Calculated properties

According to DFT-r2SCAN, PdSrTe in I4₁md has an energy of formation of -1.27 eV/atom. According to MS1, MoZr₂B₆ in P6/mmm has an energy of formation of -0.73 eV/atom. At the DFT-PBEsol level, PtTiSi in P6̄2m shows an energy of formation of -1.03 eV/atom. At the SCAN level, Cd3SbBrCl2 in Pm (remark: doubtful: it includes the strain energy of another functional's geometry) shows an energy of formation of -0.77 eV/atom. At the DFT-PBEsol level, V₃Nb₃Hf₂S₁₂ in P1 shows an energy of formation of -1.09 eV/atom. According to WC, In₂MgSe₄ in Fd3̄m (remark: doubtful: it includes the strain energy of another functional's geometry) has an energy of formation of -0.71 eV/atom. At the optB88-vdW level, TiGeSi in P4/mmm (remark: doubtful: it includes the strain energy of another functional's geometry) shows an energy of formation of -0.13 eV/atom. At the DFT-r2SCAN level, AgYCaTe₃ in Cmcm shows an energy of formation of -1.35 eV/atom. According to DFT-r2SCAN, ZnLiGe in F4̄3m has an energy of formation of 0.12 eV/atom. According to rVV10, MoTaS₃Te in P3m1 has an energy of formation of -0.75 eV/atom. At the RPA@r2SCAN level, TiCaLi₂O₄ in I4̄2m shows an energy of formation of -2.89 eV/atom. At the MACE-MPA-0 (machine-learned potential) level, V₄NbHf in F4̄3m shows an energy of formation of -0.02 eV/atom. According to DFT-PBEsol, Pb₅S₃Se₂ in C2/m has an energy of formation of -0.55 eV/atom. According to DFT-HSE06, Cu₂AgPd₃ in P3̄m1 has an energy of formation of -0.14 eV/atom. According to DFT-PBEsol, Al₆ScY₂ in P6/mmm has an energy of formation of -0.50 eV/atom. At the PET-MAD-S 1.6 (machine-learned potential) level, PdNb₆W in I4/mmm shows an energy of formation of -0.04 eV/atom. According to DFT-PBEsol, Mg₅OTe₄ in I4̄m2 has an energy of formation of -1.06 eV/atom. According to rev-vdW-DF2, Tl₂MgO₂ in R3̄m has an energy of formation of -1.49 eV/atom. At the AM05 level, AgLiTe in F4̄3m shows an energy of formation of -0.52 eV/atom. According to PET-OMat-S (machine-learned potential), VZr₂Ta₂N₅ in P6̄m2 has an energy of formation of -1.25 eV/atom. At the DFT (LDA) level, AgMgSr₄ in P4/mmm shows an energy of formation of -0.12 eV/atom. According to DFT-r2SCAN, CuNiMg₂ in P4/mmm has an energy of formation of -0.07 eV/atom. At the MACE-MPA-0 (machine-learned potential) level, Zn₂HgCdS₄ in R3m shows an energy of formation of -0.57 eV/atom. According to SCAN, Sc₂S₂Se in Immm (remark: doubtful: it includes the strain energy of another functional's geometry) has an energy of formation of -2.11 eV/atom.